Compound & Symmetry & System & Method & Result \\
\hline
AlMn3 & I4/mmm & - & GGA-PBEsol & electrical resistivity due to phonon scattering at 300 K along the least resistive direction 24.09 μΩ-cm; mean spin polarization of the phonon-limited electrical conductivity 41 %; magnitude of the mean phonon-limited current spin polarization 41 %; maximum spin polarization of the phonon-limited current over all directions 73 % \\
Li2Sn2Te3 & R-3m & - & r2SCANh, of the electrons alone, at long wavelengths & optical birefringence 0.736; index of refraction 3.776 \\
MnCaSiS4 & C2/c & - & r²SCAN & calculated bandgap energy 2.5 eV \\
TaFeBiNaO6 & R3 & - & r2SCAN+U & bulk modulus 133 GPa \\
chalcopyrite CdSnP2 & I-42d & - & r2SCAN+rVV10 & bulk modulus 68 GPa \\
BiTmO3 & R3c & (01-12) surface & r²SCAN & surface formation energy 0.8 J/m^2 \\
Na3BeF5 & P-43m & - & r²SCAN & calculated Eg^dir 6.58 eV \\
lutetium oxide & Pbcn & (001) surface & r²SCAN & surface formation energy 1.5 J/m^2 \\